Calculated properties

bare TiSi2 (001) substrate (C54 phase), surface Ti atom (bonded to H and 8 Si; level with the adsorbate-free surface's top heavy atom) beside reacted HBr (split into Br (on Ti) and H (on Si and Ti)), adsorbed at a surface density of 0.64 × 10¹⁴ per cm² / PBEsol ΔSCF on r2SCAN+rVV10 geometries (remark: its lab check passed, but had no case like this; the thin slab distorts; the surface is metastable, as it has a lower form; its calibration, in a metal, may not carry over; other products may be lower) / Ti 2p3/2 core-level binding energy relative to EF (calibrated against one experimental peak) 453.83 eV